Computed values

formula, symmetry, system, functional, remark, result
(101) surface of α-cristobalite SiO2 with a single-silanol density of 4.9 nm⁻², -, "etch step (*O)3SiH + H2O(g) → (*O)3Si(OH) + H2(g) (H2O replacing H), supercell cross-section 1.63 nm²", transition-state theory on RPBE//r2SCAN+rVV10, r2SCAN+rVV10 missed its lab check on barriers, log10 of the rate of passage through the TS in s⁻¹ per free site from the gas-phase reactant at 1 Torr and 25 °C -25.0; log10 of the rate of passage through the TS in s⁻¹ per free site from the gas-phase reactant at 1 Torr and 250 °C -13.5; log10 of the rate of passage through the TS in s⁻¹ per free site from the gas-phase reactant at 1 Torr and 600 °C -7.3; decadic logarithm of the barrier-crossing rate constant in s⁻¹ from the adsorbed state at 25 °C -19.8; decadic logarithm of the barrier-crossing rate constant in s⁻¹ from the adsorbed state at 250 °C -6.0; decadic logarithm of the barrier-crossing rate constant in s⁻¹ from the adsorbed state at 600 °C 1.3
"the aqueous cleavage of the Sn-O bond of Sn(OH)3-OIn(OH)2(H2O) (a cluster model of an oxide of In, Ga, Zn or Sn, such as IGZO or ITO) by HF", -, "3 further explicit waters, etchant at 1 mol/L, a path on which the metal first binds the new group", LC-ωPBE-D3(BJ)/SMD//B3LYP-D4, "this method missed its lab check; the change with temperature is unreliable; the metal has fewer neighbors than in many solids, so may react far more easily than its film; the metal may hold too few waters; ωB97M-V's barriers on metals are below measured ones; forms with a further bridge, which can be much lower, were left out", "log₁₀(k_TST/s⁻¹) per bond (80 °C, [etchant] = 1 M) 4.9"
free-standing rutile (P42/mnm) SnO2(110) slab with 4 cation layers, -, "relaxed in-plane lattice parameters, as-cut surface areas, clean surfaces", r2SCAN+rVV10, not checked against measurements, surface formation energy (mean of both faces) 1.49 J/m^2; relative energy with respect to the bulk rutile phase (P42/mnm) 499.6 meV per cation; magnitude of the vacuum potential step across the slab 0.00 eV
Zr-O bond breaking by HCl(aq) in ZrO2 modeled as a ZrF3-OZr(OH)3 cluster, -, "pathway with the new ligand coordinating to the metal first, 3 additional explicit waters, preformed etchant complex at 1 mol/L", LC-ωPBE-D3(BJ)/SMD//B3LYP-D4, "this method missed its lab check; the change with temperature is unreliable; the metal has fewer neighbors than in many solids, so may react far more easily than its film; the metal may hold too few waters; ωB97M-V's barriers on metals are below measured ones; forms with a further bridge, which can be much lower, were left out", log10 of the reaction rate per bond in 1/s from the Eyring equation at 80 °C with the preassociated etchant complex at 1 M 4.3
wurtzite GaN, P63mc, "Na on Ga's site, charge -1, spin 1/2, about Cs symmetry, nucleus: Ga with 4 N at 1.87 to 1.98 Å, 3.96 Å from the atom with the most spin, mean of 2 alike", HSE, -, ⁶⁹Ga quadrupole coupling constant -20.6 MHz; asymmetry parameter of the electric-field-gradient (EFG) tensor 0.17; net spin within the atom's Voronoi cell -0.001 electrons; p-projected spin magnetization within the atom's PAW sphere -0.001 electrons
the product complex of the gas-phase ligand exchange HfCl4 + Zn(C2H5)2 → Hf(C2H5)Cl3 + Zn(C2H5)Cl, -, singlet, ωB97X-D3(BJ), -, interatomic distance R(Hf-Cl) for the bond cleaved during the reaction 2.59 Å; Mayer bond order for the hafnium–chlorine bond that undergoes cleavage in the reaction 0.54; interatomic distance R(Zn-C) for the bond cleaved during the reaction 4.44 Å; Mayer bond order for the zinc–carbon bond that undergoes cleavage in the reaction 0.00; hafnium–carbon distance for the bond that the reaction forms 2.17 Å; Mayer bond order (MBO) of the Hf–C bond created during the reaction 1.07
H-terminated Si(111) with one H per top-layer Si atom, -, "etch step (*Si)SiF3 → *SiF + SiF2(g) (SiF2 leaving; once the site has reacted with 2 HF), 1.15 nm^2 surface supercell", RPBE//r2SCAN+rVV10, r2SCAN+rVV10 missed its lab check on barriers, "activation energy Ea 2.12 eV; activation energy of the reverse reaction, measured from the adsorbed products 0.73 eV"
gaseous Si(iPr)4, -, name: tetraisopropylsilane, PBE0-D3(BJ)//ωB97X-D3(BJ), not checked against measurements, first vertical ionization energy 8.70 eV; adiabatic ionization potential 7.96 eV